DFT results

When the (100) face of orthorhombic GeSiO4 in Pmn21, orthorhombic (5.6 Å film) is calculated with revPBE+D3(BJ) (remark: doubtful: it includes the strain energy of another functional's geometry), the specific surface energy is 1.37 J/m². We ran DFT-LDA on the (110) face of cubic TaMnIrAl in F-43m, cubic (6.4 Å film) (remark: doubtful) and found that its specific surface energy is 2.91 J/m². When the (110) face of CuAu-type NiPt (9.5 Å film) is calculated with DFT-LDA (remark: doubtful: it includes the strain energy of another functional's geometry), the specific surface energy is 2.65 J/m². We ran DFT (PBEsol) on the (11-20) face of ferroelectric lithium tantalate (10.3 Å film) and found that its specific surface energy is 1.33 J/m². When the (110) face of aluminum antimonide (AlSb) (8.8 Å film) is calculated with DFT (PBE), the specific surface energy is 0.55 J/m². When the (0001) face of rhombohedral Zr3N2 in R-3c, rhombohedral (7.9 Å film) is calculated with DFT (PBE), the specific surface energy is 2.33 J/m². When the (110) face of tetragonal ZrHfN2 in P4/mmm, tetragonal (6.8 Å film) is calculated with PET-OMAD-S (machine-learned potential), the specific surface energy is 1.41 J/m². When the (100) face of orthorhombic TaVP2 in Imm2, orthorhombic (6.4 Å film) is calculated with DFT (PBEsol), the specific surface energy is 2.92 J/m². We ran DFT (PBE) on the (10-10) face of rhombohedral lithium hexafluoroaurate (LiAuF6) in R-3, rhombohedral (5.8 Å film) (remark: doubtful: it includes the strain energy of another functional's geometry) and found that its specific surface energy is 0.56 J/m². When the (100) surface of TiW2 in Fmmm (6.3 Å film) is calculated with DFT (PBE) (remark: doubtful: it includes the strain energy of another functional's geometry), the specific surface energy is 3.22 J/m². When the (010) surface of Ga2AlP2As in Imm2 (3.9 Å film) is calculated with DFT (PBEsol), the specific surface energy is 0.69 J/m². We ran r²SCAN+rVV10 on the (100) face of tetragonal NiAgCu2 in I-4m2, tetragonal (7.4 Å film) (remark: doubtful: it includes the strain energy of another functional's geometry) and found that its specific surface energy is 1.84 J/m². When the (0001) face of corundum-type vanadium sesquioxide (7.2 Å film) is calculated with DFT (PBE), the specific surface energy is 1.43 J/m². We ran MACE-MPA-0 (machine-learned potential) on the (110) surface of Co2AgCu in P4mm (3.8 Å film) and found that its specific surface energy is 1.57 J/m². We ran DFT (PBEsol) on the (110) surface of V2MnCo in P4/mmm (8.1 Å film) and found that its specific surface energy is 2.76 J/m². When the (110) face of tetragonal Sc3Ga2N5 in I4/mmm, tetragonal (6.6 Å film) is calculated with PET-OMAD-S (machine-learned potential), the specific surface energy is 1.09 J/m². When the (100) face of tetragonal CaBeTiPb2 in P4/nmm, tetragonal (6.7 Å film) is calculated with r2SCAN meta-GGA (remark: doubtful: it includes the strain energy of another functional's geometry), the specific surface energy is 0.76 J/m². When the (110) face of cubic titanium monosilicide (TiSi) in Fm-3m, cubic (7.2 Å film) is calculated with DFT (PBE), the specific surface energy is 1.91 J/m². We ran PET-OMAD-S (machine-learned potential) on the (100) surface of AuTlSe2 in I-4m2 (5.5 Å film) (remark: doubtful: the cells may differ in a second way, such as a distortion that only some of them made, so their differences needn't come from the stated change) and found that its specific surface energy is 0.19 J/m². When the (10-11) surface of Cu4Al in R-3m (4.5 Å film) is calculated with DFT-LDA (remark: doubtful: it includes the strain energy of another functional's geometry), the specific surface energy is 1.61 J/m². We ran DFT (PBE) on the (100) face of monoclinic W3Mo2 in C2/m, monoclinic (19.5 Å film) and found that its specific surface energy is 3.43 J/m². When the (110) surface of zinc-blende GaBi in F-43m (9.0 Å film) is calculated with vdW-DF-cx, the specific surface energy is 0.47 J/m². When the (100) face of tetragonal WMoN in I-4m2, tetragonal (8.5 Å film) is calculated with DFT (PBEsol), the specific surface energy is 2.26 J/m². When the (010) face of orthorhombic indium monoselenide (InSe) in Pnnm, orthorhombic (5.6 Å film) is calculated with PET-MAD-S 1.6 (machine-learned potential), the specific surface energy is 0.63 J/m².